Simulation summary

r2SCAN-D4//ωB97X-D3(BJ) gives the gas-phase dissociative ionization e⁻ + MgCp(NEt2) → MgCp + NEt2⁺ (rearranged) + 2 e⁻ (remark: not checked against measurements) a thermochemical threshold energy at 0 K of 8.03 eV.

rev-vdW-DF2 predicts that atomic Cl adsorbed on Co/Si-terminated CoSi(100) precovered with 6.8 CH3 per nm² (lateral cell area: 1.17 nm²) has a shortest bond from adsorbate Cl to surface Co of 2.21 Å.

DFT (PBEsol) gives a rutile (101) TiO2/SiO2 SL (fully relaxed P21/c cell, 3/1 cation-plane repeat, ideal rutile coordinate system) (remark: the same calculation in PBEsol on the r2SCAN+rVV10 structure missed its lab check) an optical permittivity along a of 6.21, an optical permittivity along b of 6.35 and an optical permittivity along c of 7.28.

DD-r2SCAN gives a silicon substitutional on gallium paired with a nitrogen self-interstitial (Si_Ga–N_i) in wurtzite GaN (space group P63mc, No. 186) (energetically preferred configuration in each charge state) (remark: not checked against measurements) a lowest principal value of the elastic dipole (positive if it expands the crystal) (charge +1, Fermi level at the valence band top) of 4.7 eV, a middle principal value of the elastic dipole (positive if it expands the crystal) (charge +1, Fermi level at the valence band top) of 6.8 eV and a highest principal value of the elastic dipole (positive if it expands the crystal) (charge +1, Fermi level at the valence band top) of 16.5 eV.

optB88-vdW//rev-vdW-DF2 predicts that CH3OH adsorbed on Al/Ru-terminated RuAl(110) (remark: the same calculation in rev-vdW-DF2 missed its lab check) has an adsorption energy (negative if bound) of -0.72 eV and a formation energy (against CH4(g), H2O(g) and H2(g)) of 0.43 eV.

DFT (PBEsol) predicts that polar o-Hf0.25Zr0.75O2 with 6.25% of the cations replaced by Ti (unstressed, one Zr23Hf7Ti2O64 SQS, uniform polarization inversion, polar → tetragonal → reversed polar) (remark: not checked against measurements) has a switching barrier of 44.9 meV per formula unit, an energy of the reversed state relative to the start, with the dopants left in place of 2.3 meV per formula unit and a spontaneous polarization (half the charge switched along c) of 54.1 μC/cm².

HISS gives a nitrogen interstitial defect (N_i) in ordered Hf0.5Zr0.5O2 (space group Pc, No. 7) (net spin moment: 1 μB for charge +2, 0 μB for charge +1, metastable defect configuration for charge +1) (remark: the host also self-traps holes; such values missed their lab check) a vertical emission energy if radiative (hole capture at charge +1) of 0.47 eV and a vertical photoionization energy (hole release from charge +2) of 4.06 eV.

rev-vdW-DF2 predicts that the band of the C-C stretch of CH2 bonded to C and two Ru (mixed with the scissor of CH2 bonded to C and two Ru; one mode per cell) at the reacting site after the step Et* → CH2=CH2* + H* (earlier: Et is adsorbed alone) on bare Ru(0001) (1.0 nm² cell) (remark: such values missed their lab check in r2SCAN+rVV10; the product may have lower forms) has a harmonic wavenumber of 1065 cm-1.

r2SCAN ΔSCF on r2SCAN+rVV10 geometries predicts that a C atom (in C2H5S; bonded to 2 H, C and S) of reacted EtSH (split into C2H5S (on Al) and H (on O)) on α-Al2O3 with a hydroxylated (1-102) facet carrying terminal OH at 4.1 nm⁻² and bridged OH at 4.1 nm⁻² (surface concentration Γ = 0.82 nm⁻²) (remark: not checked against measurements; other products may be lower) has a core-level C 1s binding-energy shift (relative to C bonded to 2 H, C and S in gaseous EtSH) of -1.54 eV, an initial-state part of the C 1s shift (relative to C bonded to 2 H, C and S in gaseous EtSH) of -0.34 eV and a final-state (screening) part of the C 1s shift (relative to C bonded to 2 H, C and S in gaseous EtSH) of -1.20 eV.

rev-vdW-DF2//r2SCAN+rVV10 predicts that the etch step (*P)2(*PH)GaCl → the surface without it + GaCl(g) (GaCl leaving; once the site has reacted with 1 HCl) on bare GaP(110) (1.25 nm² cell) (remark: not checked against measurements; it's only for a move to another site) has a reaction energy (to the adsorbed products, before desorption) of 1.55 eV.

RPBE gives Mo2C (space group Pbcn) (ζ-Fe2N-type structure, axes a < c < b, in tension along [100], other stresses relaxed) a true tensile stress (at 1% tensile strain) of 2.94 GPa, a true tensile stress (at 2.5% tensile strain) of 6.94 GPa, a true tensile stress (at 5% tensile strain) of 12.5 GPa, a true tensile stress (at 7.5% tensile strain) of 16.8 GPa, a true tensile stress (at 10% tensile strain) of 19.9 GPa and a true tensile stress (at 12.5% tensile strain) of 22.0 GPa.

PBEsol on rescaled r2SCAN geometries predicts that a freestanding [001]-oriented nanowire, 1.32 nm in diameter, of ZrSi2 (space group Cmcm, No. 63) (Zr10Si20 per period, 30 atoms in total) (remark: this method missed its lab check on elements' work functions) has a work function of 3.75 eV.